Calculated properties

compound  symmetry  theory  remark  formation energy [eV/atom]
CuZnGaO3  P3m1  rev-vdW-DF2  -  -1.26
Zr3Bi2As  No. 63  r2SCAN+SOC  doubtful: it includes the strain energy of another functional's geometry  -0.70
V3Mn4Ga  R-3m  MACE-MPA-0 (machine-learned potential)  -  -0.31
VNi7  No. 187  r²SCAN  -  -0.04
In2B3N3P2  No. 160  vdW-DF-C09  doubtful: it includes the strain energy of another functional's geometry  -0.11
LaY2RhPd2Al3  No. 38  GGA-PBEsol  -  -0.85
LiIn2AsS2  No. 119  mBEEF  -  -0.83
PbSn4S5  I4  GGA-PBEsol  -  -0.47
Ca4N4ClF  C2  GGA-PBEsol  -  -1.49
LiTiPb2O6  I4/m  HSE  doubtful: it includes the strain energy of another functional's geometry  -1.47
MoPt2S4Te2  No. 12  GGA-PBEsol  doubtful: it relaxed to a cell whose proportions differ from the given one's by over 8%  -0.28
NaBiS2  No. 8  r²SCAN  -  -0.77
Cd3SnPb2As3Sb3  Cm  r²SCAN  -  -0.06
Ga4N3P  Cm  MACE-MPA-0 (machine-learned potential)  -  -0.27
BiSb3Se3  No. 166  r2SCAN+D3(BJ)  -  -0.24
Zr4GeC2Se  No. 187  LDA  doubtful: it includes the strain energy of another functional's geometry  -1.11